Simulation summary

Q: What does DFT (r2SCAN) give for hexagonal W4MoN5 in No. 187?
A: The N(E) within ~0.2 eV of EF is 0.520 states/eV per atom.